Calculated properties

TiTa3 [P4/mmm]; DFT (r2SCAN); permittivity at 633 nm (ε1): -5.6; permittivity at 633 nm (ε2): 7.4